{"compound": "Pd3CuIn2", "space_group": "P4/mmm, No. 123", "system": "(110) surface, 4.6 Å thin film", "method": "r2SCAN+SOC", "D(E) averaged from about 0.2 eV below to about 0.2 eV above E_F [states/eV per atom]": 0.438}
{"compound": "EuCdSn", "space_group": "P63mc", "method": "LDA+U+SOC", "remark": "doubtful", "D(E) averaged from about 0.2 eV below to about 0.2 eV above E_F [states/eV per atom]": 0.129}
{"compound": "Ta3W2C5", "space_group": "Immm, No. 71", "system": "(010) surface, 8.8 Å thin film", "method": "r2SCAN+SOC", "D(E) averaged from about 0.2 eV below to about 0.2 eV above E_F [states/eV per atom]": 0.343}
{"compound": "LaCoBN", "space_group": "P4/nmm", "system": "(100) surface, 16.6 Å film", "method": "r2SCAN", "D(E) averaged from about 0.2 eV below to about 0.2 eV above E_F [states/eV per atom]": 0.230}
{"compound": "FeCo4Ni", "space_group": "P3m1, No. 156", "system": "(11-20) surface, 3.7 Å thin film", "method": "HSE12", "remark": "doubtful: the cells may differ in a second way, such as a distortion that only some of them made, so their differences needn't come from the stated change", "D(E) averaged from about 0.2 eV below to about 0.2 eV above E_F [states/eV per atom]": 0.141, "spin polarisation in the vicinity of the Fermi level [%]": 41.56}
{"compound": "SrPt2SnAs", "space_group": "P21/m, No. 11", "system": "(010) surface, 8.9 Å thin film", "method": "rMS-RPBEl", "D(E) averaged from about 0.2 eV below to about 0.2 eV above E_F [states/eV per atom]": 0.495}
{"compound": "Cd4SnS3Te2", "space_group": "R3m, No. 160", "method": "r2SCAN", "D(E) averaged from about 0.2 eV below to about 0.2 eV above E_F [states/eV per atom]": 0.155}
{"compound": "Y2RhGa3", "space_group": "P63/mmc, No. 194", "system": "(10-10) surface, 9.4 Å thin film", "method": "r2SCAN+rVV10", "D(E) averaged from about 0.2 eV below to about 0.2 eV above E_F [states/eV per atom]": 0.430}
{"compound": "ZrAg2In", "space_group": "Fm-3m, No. 225", "system": "(110) surface, 4.7 Å thin film", "method": "BEEF-vdW", "D(E) averaged from about 0.2 eV below to about 0.2 eV above E_F [states/eV per atom]": 0.837}
{"compound": "Mg2Ru2Sn", "system": "(100) film, about 10 Å thick (on the ordered crystal's own axes), with Zn for the outermost Mg", "method": "HSE06", "remark": "doubtful: the cells may be in different spin or electronic states, so their differences needn't come from the stated change", "D(E) averaged from about 0.2 eV below to about 0.2 eV above E_F [states/eV per atom]": 0.365}
{"compound": "CeSbTe", "system": "slab model of the (001) surface, ~9 Å thick, outermost Te replaced by S", "method": "optPBE-vdW", "D(E) averaged from about 0.2 eV below to about 0.2 eV above E_F [states/eV per atom]": 2.185, "spin polarisation in the vicinity of the Fermi level [%]": 90.40, "max. atomic spin moment m_s [Bohr magnetons]": 0.901}
{"compound": "Rh5NiIn6", "space_group": "P2/m, No. 10", "system": "(001) surface, 20.5 Å thin film", "method": "PBEsol", "D(E) averaged from about 0.2 eV below to about 0.2 eV above E_F [states/eV per atom]": 0.444}
{"compound": "ordered W0.5Mo0.5Ge2", "space_group": "Cmmm, No. 65", "system": "(010) surface, 12.3 Å thin film", "method": "r2SCAN", "D(E) averaged from about 0.2 eV below to about 0.2 eV above E_F [states/eV per atom]": 0.548}
{"compound": "Ti5Ru3", "system": "slab model of the (110) surface, thickness t ≈ 9 Å", "method": "HSE06", "D(E) averaged from about 0.2 eV below to about 0.2 eV above E_F [states/eV per atom]": 0.446}
{"compound": "Pd5Au7", "space_group": "C2/m, No. 12", "system": "(100) surface, 6.4 Å thin film", "method": "rev-vdW-DF2", "remark": "doubtful", "D(E) averaged from about 0.2 eV below to about 0.2 eV above E_F [states/eV per atom]": 0.763}
{"compound": "MnAgZn", "space_group": "P4/nmm, No. 129", "system": "(110) surface, 7.9 Å thin film", "method": "LDA", "D(E) averaged from about 0.2 eV below to about 0.2 eV above E_F [states/eV per atom]": 0.821}
{"compound": "Co2Ni3", "space_group": "I4/mmm", "system": "(110) surface, 6.9 Å film", "method": "WC", "D(E) averaged from about 0.2 eV below to about 0.2 eV above E_F [states/eV per atom]": 1.235, "spin polarisation in the vicinity of the Fermi level [%]": -74.11, "max. atomic spin moment m_s [Bohr magnetons]": 1.858}
{"compound": "ZrIr2Si", "space_group": "Cmcm, No. 63", "method": "v2-sregTM", "D(E) averaged from about 0.2 eV below to about 0.2 eV above E_F [states/eV per atom]": 0.582}
{"compound": "CaVGe3", "space_group": "P63/mmc, No. 194", "system": "(10-10) surface, 15.9 Å thin film", "method": "PBEsol", "D(E) averaged from about 0.2 eV below to about 0.2 eV above E_F [states/eV per atom]": 0.367}
{"compound": "NbW4Mo2", "space_group": "Fmm2, No. 42", "system": "(100) surface, 7.9 Å thin film", "method": "PBEsol", "D(E) averaged from about 0.2 eV below to about 0.2 eV above E_F [states/eV per atom]": 0.876}
{"compound": "HfTi2Al2", "system": "slab model of the (100) surface, film thickness ~7 Å, plane indexed on the ordered lattice", "method": "MS1", "D(E) averaged from about 0.2 eV below to about 0.2 eV above E_F [states/eV per atom]": 1.058}
{"compound": "TaMo8", "space_group": "I4/mmm", "system": "(110) surface, 6.7 Å film", "method": "r2SCAN+SOC", "D(E) averaged from about 0.2 eV below to about 0.2 eV above E_F [states/eV per atom]": 0.909}
{"compound": "Pd4AuSn", "space_group": "C2/m, No. 12", "system": "(110) surface, 14.2 Å thin film", "method": "PBEsol", "D(E) averaged from about 0.2 eV below to about 0.2 eV above E_F [states/eV per atom]": 0.480}
{"compound": "MgV2Rh3", "space_group": "P4/mmm", "system": "(101) surface, 10.9 Å film", "method": "HSE12", "D(E) averaged from about 0.2 eV below to about 0.2 eV above E_F [states/eV per atom]": 0.337}